Hf2ZrTiN4 in C2/m was studied in PET-OMat-S (machine-learned potential), where its ΔH_f equals -1.79 eV atom⁻¹.
wurtzite AlP in P63mc was studied in DFT-PBEsol, where its ΔH_f equals -0.57 eV atom⁻¹. Measurements on AlP (zinc blende, F-43m) find a formation enthalpy of -167 kJ/mol (298 K).
Within PBE+D3(BJ), WSeTe in #186 is found to have a ΔH_f of -0.29 eV atom⁻¹.
gallium niobium oxide (GaNbO4) in #12 was studied in MACE-MPA-0 (machine-learned potential), where its ΔH_f equals -2.45 eV atom⁻¹.
AlGa7As4Sb4 in #156 was studied in DFT-r2SCAN, where its ΔH_f equals -0.30 eV atom⁻¹.
TiMoSi2 in Imm2 was studied in DFT (LDA) (remark: doubtful: it includes the strain energy of another functional's geometry), where its ΔH_f equals -0.43 eV atom⁻¹.
Within DFT-PBEsol, rocksalt AlN is found to have a ΔH_f of -1.42 eV atom⁻¹. In the lab, AlN (wurtzite, P63mc) shows a formation enthalpy of -1.65 eV/atom (300 K).
niobium tungsten molybdenum selenide (NbW2MoSe8) in #187 was studied in vdW-DF2 (remark: doubtful: it includes the strain energy of another functional's geometry), where its ΔH_f equals -0.45 eV atom⁻¹.
Within DFT-PBE, lanthanum scandium hydride (LaScH4) in #166 is found to have a ΔH_f of -0.57 eV atom⁻¹.
Within MACE-MPA-0+D3(BJ) (machine-learned potential), calcium magnesium silicide (Ca3MgSi2) in #224 is found to have a ΔH_f of -0.35 eV atom⁻¹.
intermetallic CoAg2Cu in #99 was studied in DFT-PBEsol, where its ΔH_f equals 0.24 eV atom⁻¹.
Within SevenNet-l3i5 (machine-learned potential), a sheet of 1T-TiTe2 in P-3m1 (1 layer) (remark: doubtful: it includes the strain energy of another functional's geometry) is found to have a ΔH_f of -0.71 eV atom⁻¹.
Within MACE-MPA-0 (machine-learned potential), vanadium manganese boride (VMnB2) in #38 is found to have a ΔH_f of -0.66 eV atom⁻¹.
Bi3SbSeS2Te3 in #8 was studied in DFT (LDA) (remark: doubtful: it includes the strain energy of another functional's geometry), where its ΔH_f equals -0.24 eV atom⁻¹.
Within SevenNet-0 (machine-learned potential), Nb2Cr2CN in #99 is found to have a ΔH_f of -0.58 eV atom⁻¹.
Within DFT-PBE, nickel gallium antimonide (Ni2GaSb) in #31 (remark: doubtful: it includes the strain energy of another functional's geometry) is found to have a ΔH_f of -0.24 eV atom⁻¹.
Within DFT-PBEsol, In2AlBP4 in Cm is found to have a ΔH_f of -0.11 eV atom⁻¹.
calcium tin oxide (CaSnO3) in #140 was studied in SevenNet-l3i5+D3(BJ) (machine-learned potential), where its ΔH_f equals -2.30 eV atom⁻¹.
Zn10S6TeSe3 in #1 was studied in DFT-PBEsol, where its ΔH_f equals -0.72 eV atom⁻¹.
Within DFT-PBE, Zr4Si5Ge3 in #8 (remark: doubtful: it includes the strain energy of another functional's geometry) is found to have a ΔH_f of -0.63 eV atom⁻¹.
sodium lithium aluminum oxide (NaLiAl2O4) in #12 was studied in DFT-PBE (remark: doubtful: it includes the strain energy of another functional's geometry), where its ΔH_f equals -2.60 eV atom⁻¹.
cadmium mercury telluride (CdHgTe2) in #160 was studied in DFT-PBE, where its ΔH_f equals -0.31 eV atom⁻¹.
Within DFT-PBE, MoGeSi in #63 is found to have a ΔH_f of -0.30 eV atom⁻¹.
Within DFT-PBE, Zn3CdS2Se2 in #42 is found to have a ΔH_f of -0.71 eV atom⁻¹.
Within MACE-MPA-0 (machine-learned potential), Al2AsSb in #8 is found to have a ΔH_f of -0.30 eV atom⁻¹.
Within MACE-MPA-0 (machine-learned potential), hafnium zirconium sulfide (HfZrS4) in #119 is found to have a ΔH_f of -1.43 eV atom⁻¹.
Within DFT (LDA), CdSnIBr3 in #8 (remark: doubtful: it includes the strain energy of another functional's geometry) is found to have a ΔH_f of -0.99 eV atom⁻¹.
lanthanum scandium niobium oxide (LaScNb2O8) in #82 was studied in DFT-PBE, where its ΔH_f equals -3.09 eV atom⁻¹.
Ce2O2Te in #139 was studied in DFT-PBE, where its ΔH_f equals -2.80 eV atom⁻¹.
sodium silver indium sulfide (NaAg2In3S6) in #12 was studied in DFT-PBEsol, where its ΔH_f equals -0.57 eV atom⁻¹.
Within DFT-PBEsol, Mg3Zn2CdS3Se3 in #8 is found to have a ΔH_f of -0.97 eV atom⁻¹.
potassium copper sulfide (KCu3S2) in #12 was studied in PET-OMAD-S (machine-learned potential), where its ΔH_f equals -0.50 eV atom⁻¹.